crystal & case & theory & remark & Hill bulk modulus [GPa] & Hill shear modulus [GPa] \\
\hline
Hf$_{0.5}$Zr$_{0.5}$O$_2$ (polar orthorhombic Pca2₁) doped with Li on 6.25% of the cation sublattice and charge-balanced by vacancies on 4.69% of O sites & stress-free, one quasi-random Hf15Zr15Li2O61 cell & HSE06 & not checked against measurements; the polar phase is strongly distorted & 185 & 84 \\
Ti-alloyed polar Pca2₁ Hf$_{0.25}$Zr$_{0.75}$O$_2$ with Ti on 6.25% of cation sites & stress-free, one quasi-random Zr23Hf7Ti2O64 cell & HSE06 & not checked against measurements & 178 & 102 \\